DFT results

Task: estimate the RPBE//rev-vdW-DF2 result for the reaction H2* → 2 H* on Ru(0001) precovered with 1.9 dmpd per nm² (1.59 nm² cell, dmpd: 2,4-dimethylpentadienyl) (remark: not checked against measurements; an adsorbed state may be short-lived).
Answer: ΔE_r (each adsorbed species calculated separately) -0.65 eV

Q: What does HSE06-D3(BJ)//r2SCAN+rVV10 give for the reaction Ru(tmm)(CO)3 → Ru(tmm)(CO)2* + CO (Ru(tmm)(CO)3 = tricarbonyl(trimethylenemethane)ruthenium) at a full inhibitor layer of (dimethylamino)trimethylsilane (bound by SiMe3(NMe2) + H* → SiC3H9* + C2H7N; 2.0 per nm²) on β-Si3N4(0001) with 6.0 OH/nm² and 6.0 NH/nm² (1.50 nm² cell) (remark: not checked against measurements; the slab has a lower form)?
A: The reaction energy from the separated reactants to the adsorbed products is 2.06 eV and the reaction energy from the separated reactants to the separated products is 2.07 eV.

Task: estimate the r2SCAN+rVV10 result for the reaction Si-O + H2O → Si-OH + H-O of one molecule with one Si-O bond in amorphous phase of SiO2 (at one 1.63 Å bond picked for a low transition state, with the attacked Si bonded to 4 O, and the leaving O to 2 Si at an angle of 117° to the bond) (remark: this method missed its lab check on reaction energies; a learned potential made the glass; the attacked bond doesn't fully break).
Answer: overall reaction energy from the free gas molecule and guest-free glass to the product (negative if downhill) -0.23 eV

Q: What does rev-vdW-DF2//r2SCAN+rVV10 give for the reaction N-H* + PH3 → N-PH2* + H2 on amorphous Si2N2O (1.7 NH2/nm², 3.4 OH/nm², 3.4 NH/nm²) (1.18 nm² cell) (remark: not checked against measurements; its edge-sharing tetrahedra may be unusually reactive; one patch of a glass that a learned potential made; the slab has a lower form)?
A: The reaction energy from the separated reactants to the adsorbed products is 0.21 eV, the reaction energy from the separated reactants to the separated products is 0.26 eV and the desorption energy of the gaseous by-product is 0.05 eV.

Task: estimate the rev-vdW-DF2//r2SCAN+rVV10 result for the reaction MoCp2H2 → MoH(C5H5)2* + H* (MoCp2H2 = bis(cyclopentadienyl)dihydridomolybdenum) at a full inhibitor layer of (dimethylamino)trimethylsilane (bound by SiMe3(NMe2) → SiC5H14N* + ½ H2; 2.0 per nm²), less one molecule per cell, on pristine Mo(110) (1.54 nm² cell) (remark: not checked against measurements).
Answer: reaction energy from the separated reactants to the adsorbed products -3.19 eV

Q: What does HSE06-D3(BJ)//r2SCAN+rVV10 with a ωB97M-V cluster correction give for the etch step (*Si)CF3 → *SiF + CF2(g) (CF2 leaving; once the site has reacted with 2 F2; C in place of the reacting Si atom) on F-terminated Si(100)-(2×1) (one F per dimer atom) (1.18 nm² cell) (remark: not checked against measurements; may include the relief of strain in an etched pit; other bonds change too)?
A: The reaction energy (to the adsorbed products, before desorption) is 0.70 eV.

Q: What does r2SCAN+rVV10//rev-vdW-DF2 give for the ring-opening step cyclo[C(CC)CCHCHCH]* → CCHCHCHCCC* on Al/Co-terminated CoAl(110) (remark: not checked against measurements; the slab's lower magnetic state isn't used)?
A: The ΔE_r (each adsorbed species calculated separately) is 0.20 eV.

Q: What does RPBE//rev-vdW-DF2 give for the reaction AlH(Cp)* → AlH* + (Cp)* on Al-terminated Al3Ti(110) (remark: this method puts whole depositions too far uphill)?
A: The ΔE_r (each adsorbed species calculated separately) is 0.40 eV.

Task: estimate the r2SCAN+rVV10 result for the reaction Cl* + H* → HCl(g) (recombinative desorption) at facing atoms of two dimer rows (Ge-Cl and Ge-H) on otherwise H-covered Si(001) with a (2×1) reconstruction (2.36 nm² cell) (remark: not checked against measurements; a state with two lone dangling bonds may have a lower, spin-polarized form).
Answer: energy of reaction to the separated products 2.44 eV

Task: estimate the rev-vdW-DF2 on r2SCAN+rVV10 geometries result for the reaction Si-O + H2 → Si-H + H-O of one molecule with one Si-O bond in amorphous SiOCN with 11% H (modelled as Si40O40N18C10H14) (at one 1.63 Å bond picked as typical, with the attacked Si bonded to 3 O and 1 C, and the leaving O to 2 Si at an angle of 160° to the bond) (remark: the same calculation in r2SCAN+rVV10 missed its lab check on reaction energies; the glass is a bond-switching model).
Answer: overall reaction energy from the free gas molecule and guest-free glass to the product (negative if downhill) 2.18 eV

Q: What does r2SCAN+rVV10//rev-vdW-DF2 give for the reaction SiH4* + F* → SiH3* + HF* on Mo/Si-terminated tetragonal MoSi2(110) (remark: not checked against measurements)?
A: The ΔE_r (each adsorbed species calculated separately) is 1.02 eV.

Task: estimate the rev-vdW-DF2 result for the reaction RhCp(CO)2* + H* → Rh(CO)2* + CpH* on Rh(211) (remark: this method puts whole depositions too far uphill; a bond is so stretched that an adsorbate may be little more than its pieces).
Answer: ΔE_r (each adsorbed species calculated separately) 0.14 eV

Q: What does r2SCAN+rVV10//rev-vdW-DF2 give for the reaction ScBr* → Sc* + Br* on Al/Sc-terminated Al3Sc(111) precovered with 12.1 N per nm² (1.16 nm² cell) (remark: this method puts whole depositions too far uphill; the surface itself rearranges; the layer rearranges into a higher form than its reference, and a lower one may exist; the layer rearranges into a lower form than its reference; an adsorbed state may be short-lived; the layer has a lower arrangement that the search missed; may include a further rebuilding of the surface)?
A: The ΔE_r (each adsorbed species calculated separately) is 0.30 eV.

Q: What does optB88-vdW//r2SCAN+rVV10 give for the reaction Mo(NtBu)2(NMe2)2 → C12H29MoN4* + H* (by C-H scission, with the H going to the surface's N; Mo(NtBu)2(NMe2)2 = bis(tert-butylimido)bis(dimethylamido)molybdenum) on clean TiN (100) facet (1.78 nm² cell) (remark: not checked against measurements; other bonds change too; the product is barely a minimum)?
A: The reaction energy from the separated reactants to the adsorbed products is -2.03 eV.

Task: estimate the RPBE//rev-vdW-DF2 result for Ni–ring bond cleavage in adsorbed Ni(cyclo[CCHCHCHCH]) on Ni(111), giving Ni* and cyclo[CCHCHCHCH]* (remark: this method puts whole depositions too far uphill).
Answer: ΔE_r (each adsorbed species calculated separately) 0.70 eV

Task: estimate the rev-vdW-DF2 result for the surface reaction Al(CH3)Cl_ads → AlCl_ads + CH3_ads at the Al-terminated (001) surface of θ-CuAl2 (remark: this method puts whole depositions too far uphill).
Answer: ΔE_r (each adsorbed species calculated separately) 0.33 eV

Task: estimate the r2SCAN+rVV10//rev-vdW-DF2 result for WOF4* dissociation to WOF3* + F* at the (110) surface of tungsten (remark: this method puts whole depositions too far uphill).
Answer: ΔE_r (each adsorbed species calculated separately) -0.80 eV

Task: estimate the RPBE//rev-vdW-DF2 result for CH3CH(CH3)NH2* → CH3CH(CH3)NH* + H* on the Si-terminated CoSi2(111) surface (remark: not checked against measurements).
Answer: ΔE_r (each adsorbed species calculated separately) -0.12 eV

Task: estimate the rev-vdW-DF2 result for Mo(NH2)Cl* → Mo(HCl)(NH)* on the Mo/N-terminated β-Mo2N(001) surface (remark: this method puts whole depositions too far uphill; the program warned about an electronic state).
Answer: ΔE_r (each adsorbed species calculated separately) 2.60 eV

Q: What does optB88-vdW//rev-vdW-DF2 give for the reaction Ir(acac)3* → Ir(CH3C(O)CC(CH3)O)(acac)2* + H* on Ir(111) precovered with 23.6 B per nm² (1.61 nm² cell, acac: acetylacetonate) (remark: this method puts whole depositions too far uphill; the surface itself rearranges; the layer rearranges into a higher form than its reference, and a lower one may exist; the search may have missed a lower arrangement of the layer)?
A: The ΔE_r (each adsorbed species calculated separately) is -3.14 eV.

Q: What does HSE06-D3(BJ)//r2SCAN+rVV10 give for the reaction O-H* + Hf(NMe2)4 → O-Hf(NMe2)3* + HNMe2 (Hf(NMe2)4 = tetrakis(dimethylamido)hafnium) at a full inhibitor layer of pivalic acid (bound by tBuCOOH + OH* → C5H9O2* + H2O; 3.3 per nm²) on amorphous HfO2 with 6.7 OH per nm² (1.19 nm² cell) (remark: not checked against measurements; a surface atom is drawn up, over an unknown barrier; one patch of a glass that a learned potential made)?
A: The reaction energy from the separated reactants to the adsorbed products is 0.96 eV and the reaction energy from the separated reactants to the separated products is 0.97 eV.

Task: estimate the r2SCAN+rVV10 result for the reaction Si-O + H2O → Si-OH + H-O of one molecule with one Si-O bond in fluorosilicate glass (SiOF) with 7% F (modelled as Si36F8O68) (at one 1.63 Å bond picked as typical, with the attacked Si bonded to 4 O, and the leaving O to 2 Si at an angle of 130° to the bond) (remark: this method missed its lab check on reaction energies; the glass is a bond-switching model).
Answer: overall reaction energy from the free gas molecule and guest-free glass to the product (negative if downhill) 0.24 eV

Q: What does rev-vdW-DF2 give for the surface reaction cyclo[CCHCHCHCH](a) → CHCHCHCHC(a) on the Co(0001) facet (remark: not checked against measurements)?
A: The ΔE_r (each adsorbed species calculated separately) is -0.53 eV.

Q: What does optB88-vdW//r2SCAN+rVV10 give for the reaction RuCp2 → C10H9Ru* + H* (by C-H scission; RuCp2 = bis(cyclopentadienyl)ruthenium) at a full inhibitor layer of butylphosphonic acid (bound by BuPO3H2 → PC4H10O3* + ½ H2; 5.4 per nm²), less one molecule per cell, on pristine Cu(111) (1.48 nm² cell) (remark: not checked against measurements; the inhibitors move aside, over an unknown barrier; the reference layer relaxed to a lower form)?
A: The reaction energy from the separated reactants to the adsorbed products is 2.89 eV.